Calculations on Al3Sc with 1% Ti substituted for Sc with VASP (PBEsol), unrelaxed yield a cross-slip plane antiphase boundary energy of 563 mJ/m² and a solute-induced Δa/a₀ of -0.136 %.